Simulation summary

Task: estimate the GLLB-SC result for Na2SrSe2 in P-3m1.
Answer: direction-averaged hole mass m_h (harmonic mean) 0.905 m₀

Task: estimate the HSE06+D3(BJ) result for C22H18O2 in P-1 (2 GPa).
Answer: theoretical lowest direct band-gap energy E_dir 3.026 eV

Task: estimate the TM result for TiZnCu in P6/mmm.
Answer: D(E) averaged from about 0.4 eV below to about 0.4 eV above E_F 0.554 states/eV per atom

Task: estimate the DFT (PBEsol) result for BaSrScFeO6 in F-43m.
Answer: V/N 12.2 Å³/atom